Simulation summary

| formula | case | functional | remark | result |
|---|---|---|---|---|
| breaking of the Al-N bond in a cluster model of AlN, Al(OH)$_{2}$(H$_{2}$O)-NHAl(OH)$_{2}$(H$_{2}$O), on reaction with H$_{3}$PO$_{4}$ in the aqueous phase | extra explicit waters: 3, etchant: 1 M, path: new group binds to the metal first | PBE0-D3(BJ)/SMD//B3LYP-D4 | this method missed its lab check; the metal has fewer neighbors than in many solids, so may react far more easily than its film; the metal may hold too few waters; ωB97M-V's barriers on metals are below measured ones; forms with a further bridge, which can be much lower, were left out | free energy of activation ΔG$_{act}$ (25 °C, max. rise from reactants or any prior minimum) 52.2 kJ mol⁻¹; base-10 logarithm of the per-bond Eyring rate in s⁻¹ at 25 °C and an etchant concentration of 1 mol L⁻¹ 3.6 |
| the aqueous cleavage of the Ge-Ge bond of GeH(GeH3)(SiH3)-GeH3 (a cluster model of SiGe) by HF2⁻ | 3 further explicit waters, etchant at 1 mol/L, an alternative to the lowest path found, direct path with no adduct | ωB97M-V/SMD//B3LYP-D4 | this method missed its lab check; ωB97M-V's barriers for Ge and SiGe are far above those from measured etch rates | free energy of activation ΔG$_{act}$ (25 °C, max. rise from reactants or any prior minimum) 161.8 kJ mol⁻¹ |